Simulation summary

LaSH (100) (P4/nmm, #129), 4.1 Å film by r2SCAN+SOC => ionization energy 5.58 eV
Al2O3 (R-3), (11-20) surface, 7.2 Å film by PBE0@PBE => ionization energy 8.99 eV
Ta2O5 (Cmmm), (010) surface, 6.5 Å film by HSE06@PBE => electron affinity 3.01 eV; vs measured: Ta2O5 (phase not stated): electron affinity 3.3 eV
delta′-niobium nitride (10-10), 5.1 Å film by LDA => density of states within about 0.2 eV of the Fermi level 0.794 states/eV per atom
ordered Si<sub>0.5</sub>Sn<sub>0.5</sub> (R-3m, #166), silicon-site antimony (Sb<sub>Si</sub>), 1 in 14 by GGA-PBEsol => substitution energy 0.06 eV
aluminum antimonide, antimony-site arsenic (As<sub>Sb</sub>), 1 in 16 by GGA-PBE => calculated widest gap near the Fermi level 1.235 eV, calculated gap between filled and empty levels 1.235 eV; vs measured: undoped AlSb (zincblende, F-43m): band gap 1.62 eV
ordered Cd<sub>0.5</sub>Hg<sub>0.5</sub>I<sub>2</sub> (P-4m2, #115), neutral mercury-on-cadmium antisite defect (Hg<sub>Cd</sub>), 24-atom cell, from the pure elements by vdW-DF2 => formation energy 0.99 eV
Bi3SbSe2Te4 (Pm), sheet, 2 layers by GLLB-SC => calculated band gap 0.91 eV
4H-cadmium iodide, sheet, 2 layers by HSE06@PBE => electron affinity 3.66 eV
CuIn2 (C2/m), (010) surface, 3.5 Å film by LDA (remark: doubtful) => density of states within about 0.2 eV of the Fermi level 0.520 states/eV per atom
TaVO<sub>5</sub> (Pnma, #62), vanadium-site tungsten (W<sub>V</sub>), 1 in 4 by WC (remark: doubtful: it includes the strain energy of another functional's geometry) => substitution energy 1.61 eV
ordered Cd<sub>0.5</sub>Hg<sub>0.5</sub>Se<sub>0.5</sub>Te<sub>0.5</sub> (P3m1, #156) by LDA (remark: doubtful: it includes the strain energy of another functional's geometry) => formation energy -0.27 eV/atom